DFT results

Formula & Symmetry & Method & Result \\
\hline
GdS & Fm-3m & DFT-PBEsol & density of states N(E) averaged over approximately EF ± 0.4 eV 0.851 states/eV per atom; maximum local spin moment 6.722 μ_B \\
YPd3N2I2 & Cc, No. 9 & DFT-r2SCAN & density of states N(E) averaged over approximately EF ± 0.4 eV 0.354 states/eV per atom \\